Calculated properties

## CaRuRhC2 (space group I-4m2, tetragonal)
r2SCAN meta-GGA results
interband ε2 (0.5 eV): 17
interband ε2 (0.75 eV): 11
interband ε2 (1 eV): 8.4
interband ε2 (1.25 eV): 8.9
interband ε2 (1.5 eV): 13
interband ε2 (2 eV): 14

## TiGaGe (space group Cmcm, orthorhombic)
r2SCAN meta-GGA results
electrons per atom (filled shells, Ti 3d): 3.0
band centre from the Fermi level (filled shells, Ti 3d): -1.80 eV
electrons per atom (filled shells, Ga 4s): 1.1
band centre from the Fermi level (filled shells, Ga 4s): -6.39 eV
electrons per atom (filled shells, Ga 4p): 2.2
band centre from the Fermi level (filled shells, Ga 4p): -3.81 eV